Computed values

Within DSH, BrIOSr<sub>2</sub> (Ima2, orthorhombic) is found to have a calculated electronic band gap of 6.11 eV.